Simulation summary

Al8Tc9Ge10 in Pmm2 was studied in r2SCAN meta-GGA, where its magnetization M equals 0.0 Bohr magnetons per atom. Within HSE06 hybrid DFT, SnCaTe2 in Cmcm is found to have a computed E_g^dir of 0.59 eV and a computed fundamental gap including spin–orbit effects of 0.37 eV. Within DFT-LDA, Ta6W5Sn2 in P4/mmm (compare: mixture) is found to have a volume V calculated within the local density approximation (LDA) of 17.54 A^3/atom and an energy of formation ΔE_f (DFT-LDA) of -0.072 eV atom⁻¹. Within HSE06 hybrid DFT, VGaZn2N4 in Pbca is found to have a computed E_g^dir of 3.08 eV and a computed fundamental gap including spin–orbit effects of 3.02 eV. A neutral vanadium vacancy defect (Va_{V}) in VTiC2 in R-3m was studied in r2SCAN meta-GGA, where its change in net magnetic moment per vacancy equals 0.00 μ_B. Within r²SCANh, InCd7Mg23CuO32 in Cm is found to have a computed electronic band gap of 1.1 eV. A sodium-on-strontium substitution (NaSr) in TaRhSr2O6 in P2_1/c was studied in the study of a defect (r²SCAN, against HSE06's band edges, with one trapped carrier's self-interaction removed), where its defect formation energy (DFE) with E_F at the center of the band gap, under defect-favoring growth conditions equals -0.07 eV. Within r2SCAN meta-GGA, YLuCaO4 in Pnma is found to have a G-modulus of 72 GPa and an E of 185 GPa. Within r2SCAN meta-GGA, Pt3Ni2Si3 in Pbam is found to have a volume per atom of 14 A^3/atom. Within r2SCAN meta-GGA, MgAl2SiN4 in Pc is found to have a bulk modulus B of 199 GPa. TiPtO4 in Cmmm was studied in r2SCAN meta-GGA, where its volume per atom equals 11 A^3/atom. Within r2SCAN meta-GGA, BaSr2La9Cu6N12 in C2/m is found to have a heat of formation of -1.0 eV atom⁻¹. Within r2SCAN meta-GGA, MgTa4C5 in I4/m is found to have a heat of formation of -0.5 eV atom⁻¹. ordered MgTe0.75Se0.25 in I-42m was studied in r²SCAN+rVV10, where its bulk modulus B equals 41 GPa. Within r2SCAN meta-GGA, GaBe2Si2N5 in Cc is found to have a heat of formation of -1.2 eV atom⁻¹. Within HSE06 hybrid DFT, Cu2BaO4 in I4_1/a is found to have a magnetization M of 0.0 Bohr magnetons per atom.